According to PBEsol on HSE06 geometries, the H_i–Ta_Hf complex in o-HfO2 (Pca21) (charge -1, spin 1/2, about C1 symmetry, nucleus: Ta with 1 H at 1.82 Å and 7 O at 2.02 to 2.73 Å, part of the defect and with the most spin) (remark: transition-metal guests' couplings missed their lab check; much of the isotropic part may be the PAW potential's error; the PAW potential made test molecules' isotropic parts too large; the electron may be partly the host's own; the orbital term is left out, and may be large; the isotropic part lacks core polarization) has an isotropic hyperfine interaction parameter for tantalum-181 of -165 MHz.